Calculated properties

hafnium dioxide [Pca21, No. 29], complex of a C-for-O substitution and a Ti-for-Hf substitution, charge +1, spin 1/2, on the O site with 3 Hf at a mean 2.10 Å, about C1 symmetry, nucleus: Hf with 7 O at 2.09 to 2.27 Å, 3.11 Å from the atom with the most spin by HSE06 (remark: this charge is never the stable one; the electron may be partly the host's own) → Voronoi spin population of the atom 0.009 electrons, s-orbital spin population in the atom's PAW sphere 0.001 electrons, p contribution to the site's PAW-sphere spin magnetisation 0.001 electrons, d contribution to the site's PAW-sphere spin magnetisation 0.008 electrons